Simulation summary

| Compound | Symmetry | System | Functional | Surface energy [J/m²] |
|---|---|---|---|---|
| PtSn4 | Ccce | (010) surface | PBEsol | 0.48 |
| NiAsO3 | P-31m, trigonal | (0001) face | r2SCAN | 0.49 |
| Ag4CdGe2S7 | Cc | (001) surface | r2SCAN+rVV10 | 0.49 |
| Nb3C2 | Fddd, orthorhombic | (103) face | r2SCAN | 2.18 |